Simulation summary

crystal  symmetry  case  theory  result
Al5P2Sb3  Imm2  -  mTASK  hole mass (harmonic mean over directions) 0.324 m_e
Zn3Pt2Y  Imm2, no. 44  with the lattice vectors of YPt2Au3  DFT (LDA)  density of states within about 0.2 eV of the Fermi level 0.402 states/eV per atom